* KBiSe2 (R3m, no. 160): MACE-MPA-0+D3(BJ) (machine-learned potential) (remark: without LO-TO splitting) top optical phonon 190 cm-1